Computed values

Crystal	Functional	Remark	Site-to-site spread (SD) of the occupied H Kohn-Sham eigenvalue, charge state -1 [eV]
H interstitial in amorphous In-Sc-O (In:Sc = 5:1)	DD-PBE0	a learned potential made the glass; leaves out levels buried in the valence band	0.22